{"formula": "exchange reaction CuCl(g) + SiH2Cl2(g) → CuH(g) + SiHCl3(g)", "xc": "ωB97X-D3(BJ)", "new Cu–H bond length in the first product [Å]": 1.49, "first-product Mayer bond order for the newly created Cu–H bond": 1.02, "Hirshfeld partial charge on the Cu atom of the first product [e]": 0.20, "newly formed Si–Cl bond distance in product 2 [Å]": 2.03, "Mayer bond order (MBO) of the newly formed Si–Cl bond in the second product": 1.22, "partial atomic charge of silicon in the second product (Hirshfeld method) [e]": 0.35}